Simulation summary

an isolated pair of neutral Te and Ba atoms, lowest electronic state found, relative to the separate atoms | scalar-relativistic LDA (remark: not checked against measurements) | interaction energy at a separation of 2.4 Å -2.484 eV | interaction energy at a separation of 2.6 Å -3.838 eV
two-atom system of uncharged Na and Pd in free space, lowest electronic state found, relative to the separate atoms | scalar-relativistic ωB97M-V (remark: not checked against measurements) | interaction energy at a separation of 1.1 Å 54.40 eV | interaction energy at a separation of 1.2 Å 34.53 eV | interaction energy at a separation of 1.3 Å 21.84 eV | interaction energy at a separation of 1.4 Å 13.87 eV | interaction energy at a separation of 1.5 Å 8.839 eV | interaction energy at a separation of 1.6 Å 5.604 eV
two-atom system of uncharged Zn and Zr in free space, lowest electronic state found, relative to the separate atoms | scalar-relativistic CCSD(T) (remark: not checked against measurements; less sure, as one determinant describes the pair poorly) | interaction energy at a separation of 1.8 Å 5.802 eV | interaction energy at a separation of 2 Å 2.680 eV
two-atom system of uncharged Ca and Co in free space, lowest electronic state found, relative to the separate atoms | scalar-relativistic Hartree-Fock (remark: not checked against measurements) | interaction energy at a separation of 1.1 Å 44.02 eV | interaction energy at a separation of 1.2 Å 29.92 eV | interaction energy at a separation of 1.3 Å 21.27 eV | interaction energy at a separation of 1.4 Å 15.71 eV | interaction energy at a separation of 1.5 Å 11.88 eV | interaction energy at a separation of 1.6 Å 9.287 eV